Calculated properties

When InAlP2 [Pmc21] is calculated with r2SCAN, the ρ is 3.68 g/cm3, the formation energy with respect to competing phases is 11 meV atom⁻¹ and the cohesive energy Ec is 3.74 eV/atom.

When CsBaSb [P-6m2] is calculated with r2SCAN+rVV10, the ρ is 4.00 g/cm3, the cohesive energy Ec is 2.65 eV/atom and the electronic DOS g(EF) is 0.035 per eV per atom.